Computed values

1. P42/nmc tetragonal ZrO2, Sr on 9.38% of cation sites, compensating O vacancies on 4.69% of O sites, stress-free, one quasi-random Zr29Sr3O61 cell: DFT (r2SCAN) (remark: not checked against measurements; the tetragonal cell is distorted, and is tetragonal only on average; nearer to cubic than to tetragonal) pseudocubic lattice parameter, shortest axis 5.153 Å, intermediate pseudocubic lattice parameter 5.169 Å, longest pseudocubic axis 5.179 Å
2. tetragonal (P42/nmc) HfO2 with Al on 3.12% of the cation sites, Sc on 3.12% of the cation sites and compensating vacancies on 1.56% of the O sites, stress-free, one quasi-random Hf30AlScO63 cell: r2SCAN+rVV10 (remark: not checked against measurements; the tetragonal cell is distorted, and is tetragonal only on average) pseudocubic lattice parameter, shortest axis 5.052 Å, intermediate pseudocubic lattice parameter 5.071 Å, longest pseudocubic axis 5.165 Å
3. antipolar orthorhombic (Pbca) ZrO2 with Ge on 6.25% of the cation sites, with the dopants filling adjacent cation planes in turn, normal to the polar phase's c axis, stress-free, Zr30Ge2O64 cell: DFT (PBEsol) (remark: not checked against measurements) pseudocubic lattice parameter, shortest axis 5.007 Å, intermediate pseudocubic lattice parameter 5.059 Å, longest pseudocubic axis 5.226 Å
4. polar orthorhombic Hf0.5Zr0.5O2 (space group 29) with a cation-site Ce fraction of 6.25%, clamped to the polar phase's (001) plane at -1% biaxial strain, in its own lowest orientation, one quasi-random Hf15Zr15Ce2O64 cell: DFT (PBEsol) (remark: not checked against measurements) pseudocubic lattice parameter, shortest axis 5.011 Å, intermediate pseudocubic lattice parameter 5.120 Å, longest pseudocubic axis 5.208 Å